The (100) surface of Sn5SSe4 in C2/m (6.0 Å film) was studied in LDA (remark: doubtful: it includes the strain energy of another functional's geometry), where its surface energy equals 0.55 J/m2.